DFT results

| Compound | System | Method | Remark | Number of electrons the electrode gains from the defect, from Bader analysis | Nearest-neighbor distance of the N atom, to Ti [Å] | QTAIM atomic charge of N [e] |
|---|---|---|---|---|---|---|
| interstitial N in a stack of orthorhombic Hf0.5Zr0.5O2 between TiN(111) electrodes with 5.6 more O per nm² | d = 1.4 Å from the electrode's outermost plane, interface 2, 6.3×10¹³ cm^-2 | DFT (r2SCAN) | one site in one model; the defect moves or rebonds away from this site | -0.97 | 2 | -1.74 |